| crystal | system | theory | remark | C_Q (e²qQ/h) of ¹⁷O [MHz] |
|---|---|---|---|---|
| a-InGaZnO₄ (cooling rate 3 K/ps) | O atom (bonded to 1 In, 1 Ga and 1 Zn at 1.87 to 2.09 Å), pristine, quenched model 5 | LAK on r²SCAN geometries | such values missed their lab check; a learned potential made the glass | 2.62 |